First-principles data

Q: What does r2SCAN+rVV10 give for an α-Al(110)/monoclinic TaSe₃(001) stack?
A: The work of separation is 1.01 J/m², the shortest distance across is 2.41 Å and the contact potential is -1.28 eV.

Q: What does r2SCAN+rVV10 with HSE06 band edges give for Mo0.75W0.25Te2 on MoTeS?
A: The electron barrier from the lower sheet into the upper is 0.920 eV.

Task: estimate the r2SCAN+rVV10 with HSE06 band edges result for cubic ZnSe(111)A/trigonal SrZn₂P₂(0001).
Answer: valence offset (film less substrate) -0.672 eV and conduction offset (film less substrate) 0.224 eV

Q: What does r2SCAN+rVV10 give for Fm-3m LiF(100) on Fm-3m RbCl(100)?
A: The work of separation is 0.235 J/m², the shortest distance across is 2.61 Å and the interface dipole is -0.308 eV.

Task: estimate the r2SCAN+rVV10 result for orthorhombic TiTaSi (space group Fmmm, no. 69) (partner: Cu(111)).
Answer: work of adhesion to Cu(111) by r2SCAN+rVV10 4.70 J/m² and wetting ratio with Cu(111) by r2SCAN+rVV10 1.262

Q: What does r2SCAN+rVV10 give for a tetragonal RbAlF₄(100)/trigonal MgAl₂C₂(101̄1) stack?
A: The work of separation is 0.664 J/m², the shortest distance across is 1.83 Å and the interface dipole is -0.896 eV.

Q: What does r2SCAN+rVV10 with HSE06 band edges give for tetragonal AlInP₂(100) [zincblende (110)]/cubic BN(110)?
A: The valence offset (film less substrate) is 1.76 eV and the conduction offset (film less substrate) is -1.84 eV.

Task: estimate the HSE06 + SOC result for GaP/GaAs0.125P0.875 on GaP(001).
Answer: electron barrier from the first layer into the second -0.00874 eV, hole barrier from the first layer into the second -0.115 eV, computed first layer's gap 2.22 eV and computed second layer's gap 2.09 eV

Q: What does r2SCAN+rVV10 with HSE06 band edges give for I-42d CuGaTe2(110) on Cmcm AgCuS(010)?
A: The valence offset (film less substrate) is 0.340 eV and the conduction offset (film less substrate) is 0.411 eV.

Task: estimate the r2SCAN+rVV10 with HSE06 band edges result for a tetragonal MoO₂(101)/cubic AlP(110) Schottky contact (remark: this method failed a lab check: a barrier's change between two metals on one substrate).
Answer: electron barrier 1.08 eV and hole barrier 1.18 eV

Task: estimate the r2SCAN+rVV10 result for RuAl(110)/ZrO₂(001) (tetragonal zirconia type) (remark: this method failed a lab check: a work of adhesion's change between two substrates).
Answer: work of separation 1.58 J/m², work of adhesion (at most twice the metal's surface energy) 1.58 J/m² and contact angle 115 degrees

Q: What does r2SCAN+rVV10 with HSE06 band edges give for Pt(111)/In₂O₃(110) (bixbyite type)?
A: The electron barrier is 0.208 eV.